DFT results

Calculations on Si on the C site (Si_{C}) in 4H-carborundum (P63mc) (k configuration on the C sublattice, M(q = +1) = 1 μ_B, M(q = 0) = 0 μ_B) with hybrid DFT (HSE06) (remark: such values missed their lab check) yield a reorganization energy in charge state +1, from the optimized geometry of charge state 0 of 0.31 eV, a Huang–Rhys factor on the q = +1 potential energy surface, starting from the q = 0 structure of 4.3, an effective harmonic phonon energy of the q = +1 potential energy curve in the +1/0 configuration coordinate diagram of 62 meV, a reorganization energy in charge state 0, from the optimized geometry of charge state +1 of 0.37 eV, a Huang–Rhys factor on the q = 0 potential energy surface, starting from the q = +1 structure of 4.8 and an effective harmonic phonon energy of the q = 0 potential energy curve in the +1/0 configuration coordinate diagram of 71 meV.
Calculations on the etch step (*Si)3Si• + BCl3(g) → (*Si)3SiCl + BCl2(g) (the dangling bond taking Cl from BCl3) on F-terminated Si(111) with one F per top-layer Si atom (1.15 nm² supercell) with r2SCAN+rVV10 yield a zero-point correction to the activation barrier from the adsorbed state of -0.04 eV, a difference in zero-point vibrational energy between the transition state and the separated reactants of -0.03 eV, a ZPE correction to the adsorption energy before reaction of 0.01 eV and a ZPE correction to the reaction energy (separated reactants → separated products) of -0.04 eV.
Calculations on a surface Ir atom (bonded to O and 9 Ir, and to Si of the adsorbate; 1.1 Å below the adsorbate-free surface's top heavy atom; one of 2 alike) beside reacted trisilylamine (split into H4NSi3 (on Ir and O) and 5 × H (on Ir)) on Ir(111) surface with a 1/4 ML (2×2) oxygen overlayer in fcc hollow sites (adsorbed at a surface density of 0.98 × 10¹⁴ per cm²) with r2SCAN on r2SCAN+rVV10 geometries (remark: other products may be lower) yield an Ir Bader charge (ground state) of -0.18 e and a final-state partial charge on Ir from Bader analysis, including the charge of the core hole of -0.30 e.
Calculations on the Ne–I pair (neutral atoms, isolated) (lowest state found, head-on (180° c.m. scattering), c.m. energies) with scalar-relativistic ωB97M-V (remark: not checked against measurements) yield an internuclear separation at closest approach for E = 1 eV of 2.213 angstrom, an internuclear separation at closest approach for E = 3 eV of 1.905 angstrom, an internuclear separation at closest approach for E = 10 eV of 1.553 angstrom, an internuclear separation at closest approach for E = 30 eV of 1.256 angstrom, an internuclear separation at closest approach for E = 100 eV of 0.981 angstrom and an internuclear separation at closest approach for E = 300 eV of 0.746 angstrom.
Calculations on the surface reaction WCl5(ads) + Zn(ads) → WCl4(ads) + ZnCl(ads) on W(110) with optB88-vdW//rev-vdW-DF2 (remark: this method puts whole depositions too far uphill) yield a reaction energy at infinite separation of the adsorbed species of -0.37 eV.
Calculations on Ga on Zn's site next to Zn on Ga's site in InGaZnO4 (P2/m) (Ga and Zn ordered in rows, charge +1, spin 1/2, about C1 symmetry, nucleus: In with 6 O at 2.15 to 2.21 Å, 4.68 Å from the atom with the most spin) with r2SCAN on HSE06 geometries (remark: the isotropic part lacks core polarization) yield an isotropic hyperfine coupling constant a_iso for ¹¹⁵In of -22.4 MHz and a ¹¹⁵In dipolar hyperfine coupling T (A∥ = A_iso + 2T) of 0.57 MHz.
Calculations on the aqueous cleavage of the Si-O bond of Si(CH3)3-OSiH3 (a cluster model of a low-k organosilicate) by water (helped by acetic acid) (explicit solvation by 3 extra waters, 1 molar etchant, direct channel, not via an adduct) with LC-ωPBE-D3(BJ)/SMD//B3LYP-D4 (remark: this method missed its lab check) yield a free energy of the pre-reaction complex with respect to the isolated reactants at 25 °C of 22.5 kJ mol⁻¹, a Gibbs energy of the transition state relative to the separated reactants (Si-O forms, Si-O breaks and H transfer, 25 °C) of 101.7 kJ/mol and a relative Gibbs energy of the post-reaction complex (25 °C, separated reactants as zero) of 36.1 kJ mol⁻¹.
Calculations on the pre-reactive complex for the oxidative addition reaction Ni(CO)3 + CH3CH2I → Ni(C2H5)I(CO)3 in the gas phase (in the singlet electronic state) with ωB97X-V yield a carbon–iodine distance for the bond that the reaction cleaves of 2.14 angstrom, a C-I Mayer bond order (bond broken by the reaction) of 1.01, a Ni-C bond distance (bond that forms during the reaction) of 3.69 angstrom, a MBO of the Ni–C bond that forms in the reaction of 0.00, a Ni-I bond distance (bond that forms during the reaction) of 2.66 angstrom and a MBO of the Ni–I bond that forms in the reaction of 0.40.
With rev-vdW-DF2//r2SCAN+rVV10, we obtain for bis(ethylcyclopentadienyl)ruthenium adsorbed on a full inhibitor layer of benzotriazole (bound by benzotriazole → C6H4N3* + ½ H2; 5.0 per nm²), less one molecule per cell, on TiN (100), bare (surface cell area 1.78 nm²) (remark: not checked against measurements) a molecular adsorption energy (negative if bound) of -0.58 eV.
Calculations on polar orthorhombic (Pca21) Hf0.5Zr0.5O2 ((111) film at -1% biaxial strain, one quasi-random Hf16Zr16O64 cell, uniform polarization reversal through the tetragonal structure) with DFT (LDA) (remark: the same calculation in r2SCAN+rVV10 missed its lab check; real films switch at far lower fields) yield an intrinsic coercive field from max. dE/dP along the path, forward switching of 14.2 MV/cm and an Ec,int from the path's maximum slope, backward direction of 14.8 MV/cm.
With r2SCAN on r2SCAN+rVV10 geometries, we obtain for one CO molecule in amorphous carbon-doped silicon oxide (SiCOH) with a methyl/Si molar ratio of one third (represented by Si30C10O55H30) (bottleneck geometry for a single cell: centre to nearest atom of the empty glass 1.69 Å, shortest guest–glass separation O···H 2.41 Å) (remark: not checked against measurements; the glass is a bond-switching model) an ETS − E_gas for permeation (TS: highest point of the easiest path through the glass, gas: free-gas reference state) of 0.61 eV.
Calculations on an interstitial O2 molecule in amorphous In-Ga-Zn oxide (In:Ga:Zn = 1:2:1) (at a site beside a void where it rests at charge 0 as a triplet O2 molecule, with O bonded to In at 2.59 Å, and O bonded to In at 2.45 Å) with HISS (remark: a learned potential made the glass; not checked against measurements, and a related check on crystals missed; one site in one model) yield a (0/2-) level's depth below the conduction band minimum of 1.42 eV.